Computed values

[PBEsol] V3O4 (Fd-3m), +1.2% biaxial strain in the (001) plane: atomic volume = 10.6 A^3/atom
[PBE+D3(BJ)] B8N6PAs (Pmm2), at 1.5 GPa: atomic volume = 10.2 A^3/atom
[MACE-MPA-0 (machine-learned potential)] ordered MgSe0.5Te0.5 (No. 160): atomic volume = 30.6 A^3/atom
[PBE] Sc11IrCo3 (Fm-3m): atomic volume = 19.4 A^3/atom